First-principles data

Formula, Symmetry, Case, Functional, Remark, CBM effective mass [m_0]
YAlO3, Cm, -, PBE, -, 0.65
Cd3Cu2P10, R3m, -0.5% uniaxial strain along [1-100], PBE, doubtful, 0.23
SnTi2Ba3O9, Cmm2, -, PBE, -, 1.13
VScCa2O6, I4/m, +1% biaxial strain in the (001) plane, r2SCAN+rVV10, -, 1.03
SnZr2SrBa2O9, P3m1, -, PBE, -, 0.83
TaScCa2O6, P4/mmm, -, r2SCAN+D3(BJ), doubtful, 0.45
AlGaP2, Pmc21, +2.25% shear strain between [010] and [001], PBE, doubtful, 0.32
La2NClI2, P-4m2, -, PBEsol, -, 0.68
NbTaLiAgO6, R3, on the lattice of NaLiTaNbO6, PBEsol, -, 1.79
CdCl2, -, 2D form, r²SCAN, -, 0.47
diopside (MgCaSi2O6), -, +2% biaxial strain in the (001) plane, LDA, -, 0.45
rutile GeO2, -, -, LDA, -, 0.24
Sc2Se3, Pnma, +1% biaxial strain in the (100) plane, PBE, doubtful: the gap is so narrow that the bands may be inverted, 0.71
Ti3HfO8, Immm, +1.5% biaxial strain in the (001) plane, GFN1-xTB (tight binding), doubtful, 1.40
bixbyite Y2O3, -, -, r²SCAN, -, 0.55
GaSc6N7, Immm, -, PBE, doubtful: the gap is so narrow that the bands may be inverted, 0.26
Cs6OCl4, R-3c, -, r²SCAN, -, 0.42
ScB2N3, Amm2, on the lattice of AlB2N3, rev-vdW-DF2, -, 0.57
Pb8SSe4Te3, P3m1, -, GLLB-SC, -, 0.42
V2Tl4O7, P-3m1, "+2% uniaxial strain along [1-100], other dimensions held", r²SCAN, doubtful, 1.41
W2ZnCdO8, P2, -0.8% biaxial strain in the (100) plane, PBEsol, doubtful, 1.69
CdInGaO4, Imma, "-2.25% biaxial strain in the (100) plane, other dimensions held", PBE, -, 0.18
Ba2SnTiO6, P4/mmm, -2% biaxial strain in the (001) plane, TPSS, -, 0.66
AgH4SbO4, P2/m, on the lattice of AgH4AsO4, LDA, -, 0.45